the RPA on a reaction (on r2SCAN's orbitals, with some energies from r2SCAN) run on palladium silicide in P-62m, reaction: uptake_S (remark: with the correction of another form of a product) finished: energy released on reaction with solid S (RPA) = 0.49 eV per S atom